Fe2LaSi in R3m by HSE (remark: doubtful: it includes the strain energy of another functional's geometry) => E_form -0.1 eV per atom
LaSr2Te3 in P-3m1 by PET-MAD-S 1.6 (machine-learned potential) => E_form -2.0 eV per atom
Be4FeSi in F-43m by DFT-LDA => E_form -0.3 eV per atom
ZrMnZn4 in F-43m by PET-OMat-S (machine-learned potential) => E_form -0.1 eV per atom
CoGe4Ir in P4/mmm by r²SCAN => E_form -0.1 eV per atom
Ca3N3Ta in Cmcm by N12 (remark: doubtful: it includes the strain energy of another functional's geometry) => E_form -0.9 eV per atom
Ti4FeRh in P4/mmm by r2SCAN+rVV10 (remark: doubtful: it includes the strain energy of another functional's geometry) => E_form -0.4 eV per atom
CGe4 in R-3m by HSE (remark: doubtful: it includes the strain energy of another functional's geometry) => E_form 0.5 eV per atom